First-principles data

With r2SCAN, we obtain for Pt substituting for Zr in monoclinic ZrO2 (P21/c, no. 14) a nearest-neighbour Pt–O distance, charge state -2 of 1.97 angstrom, a platinum displacement from the lattice site in the -2 charge state of 0.84 angstrom, a nearest-neighbour Pt–O distance, charge state -4 of 1.93 angstrom and a platinum displacement from the lattice site in the -4 charge state of 1.41 angstrom.